First-principles data

formula	symmetry	case	experiment	method	remark	result
CdZnSeS	P-4m2	2 + 2 superlattice	-	DFT-PBE	-	cell volume per atom 24.7 A^3/atom
Sr6SnGeO2	P4/mmm	1 + 1 superlattice	-	DFT-r2SCAN	-	formation energy -1.64 eV/atom
ordered Mo₀.₅W₀.₅GeSi	Cmmm	superlattice with 1/1 periodicity	-	PBEsol+SOC	-	theoretical bandgap 0.00 eV
CdZnS2	P3m1	-	-	DFT (LDA)	-	formation energy -0.77 eV/atom
Pd2BiAsBr2	P21	-	-	DFT-PBE	-	cell volume per atom 25.8 A^3/atom
PtAg	P4/mmm	superlattice with 1/1 periodicity	-	PW91	doubtful	electronic density of states near the Fermi level (within about 0.4 eV) 0.696 states/eV per atom
Cr3Si-type HgZr₃	-	-	-	DFT-PBEsol	-	electronic density of states near the Fermi level (within about 0.4 eV) 0.789 states/eV per atom
ordered Cd₀.₂₅Hg₀.₂₅Zn₀.₅S₀.₅Se₀.₅	P3m1	superlattice with 2/2 periodicity	-	SCAN	-	conduction-band effective mass 0.10 mₑ
CuNiTi₂	P4/nmm	-	CuNiTi2 (amorphous): Young's modulus = 93 GPa	PET-OMat-S (machine-learned potential)	-	isotropic shear modulus μ (Hill approximation) 63.38 GPa; VRH-averaged elastic modulus E 164.7 GPa; elastic tensor component C11 192.1 GPa; elastic tensor component C12 121.3 GPa; elastic tensor component C13 99.76 GPa; elastic tensor component C33 204.4 GPa
WS₂	-	two-dimensional crystal	-	DFT-HSE06	-	theoretical min. direct gap 2.434 eV
Ta₂Zr₂C₂PN	P4/mmm	superlattice with 3/3 periodicity	-	DFT-PBEsol	-	cell volume per atom 12.8 A^3/atom
Ni2MnFe	P-6m2	2 + 2 superlattice	-	DFT-PBEsol	-	cell volume per atom 10.5 A^3/atom
ordered In₀.₅Ga₀.₅Se₀.₅S₀.₅	P2₁	superlattice with 2/2 periodicity	-	DFT-r2SCAN	doubtful: the k-points may have missed a band edge, or a crossing of bands	conduction-band effective mass 0.29 mₑ
ordered Nb₃Al₀.₅Ga₀.₅	Pm-3	superlattice with 1/1 periodicity	-	PET-MAD-S 1.6 (machine-learned potential)	-	formation energy -0.24 eV/atom
HfS₂	-	two-dimensional crystal, double layer, interlayer rotation 180°, S–S eclipsed across the interface	-	PBE+D3(BJ)	-	unit cell dimension a 3.606 Å; average nearest-neighbor distance ⟨dNN⟩ 2.539 Å; thickness t measured between outermost atomic centres 9.232 Å; center-to-center interlayer distance 6.324 Å
ordered ZrSSe₀.₅Te₀.₅	Cm	-	-	rev-vdW-DF2	-	electronic density of states near the Fermi level (within about 0.4 eV) 0.221 states/eV per atom
InAlAsSb	Pmm2	-	-	B3LYP	-	theoretical bandgap 1.00 eV
MoSTe	-	two-dimensional crystal, bilayer, 0° twist, Te atop S	-	PBE+D3(BJ)	-	unit cell dimension a 3.318 Å; average nearest-neighbor distance ⟨dNN⟩ 2.515 Å; thickness t measured between outermost atomic centres 10.45 Å; center-to-center interlayer distance 7.061 Å
AlGaSe₃	Cc	-	-	WC	-	conduction-band effective mass 0.17 mₑ
ZrTiSi	Cmcm	-	-	DFT (LDA)	-	electronic density of states near the Fermi level (within about 0.4 eV) 1.111 states/eV per atom
WFe	P4/nmm	superlattice with 2/2 periodicity	-	DFT-PBEsol	not the ground state	cell volume per atom 13.3 A^3/atom
TaYGe₂	Pmc2₁	-	-	DFT-PBEsol	-	cell volume per atom 18.5 A^3/atom
ordered NaTa₀.₅Nb₀.₅O₃	R3	-	-	SevenNet-0 (machine-learned potential)	-	isotropic shear modulus μ (Hill approximation) 51.44 GPa; VRH-averaged elastic modulus E 133.7 GPa; elastic tensor component C11 199.2 GPa; elastic tensor component C12 70.42 GPa; elastic tensor component C13 69.25 GPa; elastic tensor component C33 184.6 GPa
GaSrSi	Pmna	superlattice with 2/2 periodicity	-	DFT-PBE	-	formation energy -0.41 eV/atom
TlKTeCl₆	F-43m	superlattice with 1/1 periodicity	-	DFT (LDA)	-	orientationally averaged effective hole mass (harmonic average) 2.254 mₑ
ordered GaSe₀.₅S₀.₅	-	two-dimensional crystal, bilayer, 0° twist, S atop Se	-	DFT (LDA)	doubtful	electron affinity (EA) 3.87 eV
PdPtGeSi	Pm	-	-	DFT-PBEsol	-	cell volume per atom 15.4 A^3/atom
Al₂AsBi	P-4m2	-	-	r2SCAN+D3(BJ)	doubtful: it includes the strain energy of another functional's geometry	formation energy -0.23 eV/atom
TaAsP	Pmmn	superlattice with 2/2 periodicity	-	DFT-PBE	-	mean separation ⟨d⟩ between phosphorus and its 10 closest neighbors 2.722 Å
ordered NaBiS₁.₅Te₀.₅	Cm	-	-	DFT (LDA)	-	conduction-band effective mass 0.19 mₑ
MoZrGe₂Si₂	Amm2	-	-	DFT-r2SCAN	-	electronic density of states near the Fermi level (within about 0.4 eV) 0.370 states/eV per atom
AgNaSe	P4/mmm	superlattice with 2/2 periodicity	-	SevenNet-l3i5 (machine-learned potential)	-	formation energy -0.56 eV/atom